Calculated properties

r2SCAN predicts that the point defect Fe(Co) in CsCl-type GaCo (substitution level 1/16) has a density of states within about 0.4 eV of the Fermi energy of 0.508 states/eV per atom.